Task: estimate the r²SCAN+rVV10 result for LiRhSe2 (Pnnm).
Answer: density 6.65 g cm⁻³, cohesive energy Ec 3.95 eV/atom and density of states at the Fermi level 0.336 per eV per atom

Q: What does HSE06 give for YAgO2 (P63/mmc)?
A: The calculated minimum direct band gap is 4.35 eV.

Q: What does r2SCAN give for the (1 1 1) surface of Ti3Zn (Pm-3m)?
A: The γ_surf is 2.0 J m⁻².

Q: What does r2SCAN give for La2Ni8P (Amm2)?
A: The V/N is 14 Å^3/atom.